[revPBE] MgZnO2(11-20) slab (space group P3m1), 4.9-Å-thick slab: CBM depth below vacuum = 3.25 eV